DFT results

According to r²SCAN, a Ga vacancy near the interface of Al2O3 on Ga-terminated GaAs(001) (3.2 Å into the GaAs from interface 1, the upper cation-terminated (001) face of GaAs against Al2O3, at a site bonded to 4 As) (remark: one site in one model; a metastable level in HSE06; includes a wider rearrangement of the stack; not converged with the cell's size; the same calculation in HSE06 missed its lab check) has an E(0/-1) − E_V, with E_V of GaAs of 0.69 eV and an E(-1/-2) − E_V, with E_V of GaAs of 0.75 eV.